First-principles data

BaLa2ZnO5 (#140)
functional: r2SCAN, quasi-harmonic to first order
mean linear thermal expansion at 300 K by r2SCAN: 13.8 10⁻⁶/K
mean linear thermal expansion from 300 to 1000 K by r2SCAN: 14.8 10⁻⁶/K
mean Grüneisen parameter at 300 K by r2SCAN: 2.05
thermal pressure coefficient at 300 K by r2SCAN: 4.78 MPa/K

Zn2AlO2N (#36)
functional: r2SCANh
net magnetic moment: 0.00 μB/atom

Cu3PSe3S (Cm)
functional: r2SCAN meta-GGA
lattice thermal conductivity along a at 300 K by the Boltzmann equation in r2SCAN: 2.62 W/(m K)
lattice thermal conductivity along b at 300 K by the Boltzmann equation in r2SCAN: 2.87 W/(m K)
lattice thermal conductivity along c at 300 K by the Boltzmann equation in r2SCAN: 3.08 W/(m K)
free path beyond which half of the heat is carried at 300 K by the Boltzmann equation in r2SCAN: 109.3 nm
mean lattice thermal conductivity with one isotope of each element at 300 K by the Boltzmann equation in r2SCAN: 2.88 W/(m K)
share of the heat-carrying phonons' scattering that is by four-phonon collisions at 300 K by the Boltzmann equation in r2SCAN: 12.4 %

TiSn9O20 (#12)
functional: HSE06, on the structure from r2SCAN, of the electrons alone, at long wavelengths
birefringence in HSE06: 0.117
refractive index in HSE06: 2.021

Ca2BN2 (#166)
functional: r2SCAN meta-GGA
calculated band gap: 0.00 eV

Zr3TiN4 (#164)
functional: r2SCAN meta-GGA
net magnetic moment: 0.00 μB/atom

Cs2PtTe8Se8 (P-4b2)
functional: r2SCAN+rVV10
net magnetic moment: 0.00 μB/atom

Lu6WO12 (#14)
functional: HSE06 hybrid DFT
calculated least direct gap: 4.29 eV

MgGa2SiAs4 (#82)
functional: r2SCAN+rVV10, without spin-orbit coupling, averaged at 300 K, over all directions
mean hole mass: 0.45 mₑ

Sc2SeS2 (#71)
functional: phonons at Γ and the response to a field (r2SCAN)
static permittivity, as AMSET was given it: 18.5
polar phonon's effective energy: 43 meV

V2WO8 (#8)
functional: r2SCAN+rVV10
bulk modulus: 114 GPa

Zn2(BF4)As (#122)
functional: r2SCAN+rVV10
net magnetic moment: 0.00 μB/atom

ZnMoO2 (P42/mmc)
functional: r2SCAN+U
volume: 13.1 Å³/atom

Na6Cu3Ti2SnO12 (#12)
functional: r2SCAN meta-GGA
remark: without LO-TO splitting
highest zone-center phonon frequency: 623 cm-1

Ir2Ga3 (#60)
functional: r2SCAN meta-GGA
calculated band gap: 0.00 eV

BaCaLa2O2F6 (Pmma)
functional: r2SCAN meta-GGA
net magnetic moment: 0.00 μB/atom

cubic perovskite BaSiO3 (Pm-3m)
functional: r2SCAN meta-GGA
bulk modulus: 205 GPa

Sc5C2S3 (#166)
functional: r2SCAN meta-GGA
net magnetic moment: 0.00 μB/atom

LiScNiGa (#216)
functional: r2SCAN meta-GGA
volume: 14.2 Å³/atom

TiW3Si8 (#123)
functional: r2SCAN meta-GGA
formation energy: -0.33 eV/atom

Ba6SrBi3F8 (#123), (1 0 5) slab
functional: r2SCAN+rVV10
surface energy: 0.56 J/m2

LiGaNbN3 (P21)
functional: r2SCAN meta-GGA
shear modulus: 60 GPa
Young's modulus: 152 GPa

PZT 50/50 (#160)
functional: r2SCANh
volume: 13.4 Å³/atom

MgNi3B2 (#66)
functional: r2SCAN meta-GGA
phonon-limited resistivity at 300 K along the best direction in r2SCAN: 17.27 μΩ cm

Hf2CS MAX phase
functional: r2SCAN, from the Fermi surface
mean plasma frequency: 3.44 eV

NiPtS2Br2 (P-3m1)
functional: r2SCAN+rVV10
formation energy: -0.56 eV/atom

Zn2Ge2AsP3 (#5)
functional: r2SCANh
calculated band gap: 1.84 eV

Mg6Ni16As7 (Fm-3m)
functional: a learned potential, quasi-harmonic to first order, on a structure that the potential relaxed and DFT didn't
mean linear thermal expansion at 300 K by a learned potential: 14.8 10⁻⁶/K
mean linear thermal expansion from 300 to 1000 K by a learned potential: 15.6 10⁻⁶/K
mean Grüneisen parameter at 300 K by a learned potential: 2.10
thermal pressure coefficient at 300 K by a learned potential: 6.22 MPa/K
thermal expansion along a at 300 K by a learned potential: 14.8 10⁻⁶/K
thermal expansion along b at 300 K by a learned potential: 14.8 10⁻⁶/K

Zr2Mo3Al (#194)
functional: r2SCAN meta-GGA
calculated band gap: 0.00 eV

ZnPtO2 (#115), temperature: 300
functional: Boltzmann equation in r2SCAN
mean width of the phonons, as a share of their frequency, in r2SCAN at 300 K: 0.6 %
share of the lattice thermal conductivity that is tunnelling between modes at 300 K by the Boltzmann equation in r2SCAN: 0.35 %

Cu5Sc3Se7 (#143), temperature: 300
functional: r2SCAN+rVV10
lattice thermal conductivity in its best direction at 300 K by the Boltzmann equation in r2SCAN: 1.09 W/(m K)
mean lattice thermal conductivity with one isotope of each element at 300 K by the Boltzmann equation in r2SCAN: 1.04 W/(m K)
share of the heat-carrying phonons' scattering that is by four-phonon collisions at 300 K by the Boltzmann equation in r2SCAN: 16.1 %
free path beyond which half of the heat is carried at 300 K by the Boltzmann equation in r2SCAN: 24.6 nm
lattice thermal conductivity along a at 300 K by the Boltzmann equation in r2SCAN: 1.09 W/(m K)
lattice thermal conductivity along b at 300 K by the Boltzmann equation in r2SCAN: 1.09 W/(m K)

Cs2TlCuVTe4 (#5)
functional: r2SCAN meta-GGA
remark: the magnetic order is undecided
largest atomic moment: 1.47 μB
magnetisation: 0.03 T
size of the spin polarisation at Fermi level: 100 %
lead of parallel spins over the best other order: 6 meV per magnetic atom